Computed values

We ran r²SCAN on Ta5CoRu5Pt (Imm2) and found that its density of states N(E) averaged over approximately EF ± 0.4 eV is 0.712 states/eV per atom.
Experimentally, ZnMoO4 (P-1) has a formation enthalpy of -1139.7 kJ/mol. We ran GGA-PBEsol on ZnMoO₄ (Cmcm) and found that its E_form is -1.83 eV/atom.
When AgBiTe₂ (R3m) is calculated with LDA, the E_form is 0.07 eV/atom.
We ran r²SCAN on CO2 (Cc) and found that its shortest C–X distance (X any atom) is 1.383 Å.
We ran HSE on RaO (F-43m) and found that its bulk modulus K is 48 GPa.
As measured, unstrained ZrN (NaCl type, Fm-3m) has a band gap of 0 eV (a metal, no gap). We ran HSE on rock-salt ZrN (Fm-3m) (+2.25% shear strain between [001] and [110]) and found that its calculated energy gap is 0.00 eV.
We ran GGA-PBEsol on Cu₃AgTiTe₄ (I222) (under biaxial strain of -1.6% in the (001) plane) and found that its hole effective mass (harmonic mean over directions) is 0.842 m0, its strain energy Es is 3.166 meV atom⁻¹ and its average of the two in-plane principal stresses (tension taken as positive) is -1.280 GPa.
We ran GGA-PBEsol on D022 Pd₃In (+3% strain applied along the [100] axis) and found that its mean atomic volume is 15.8 Å3/atom.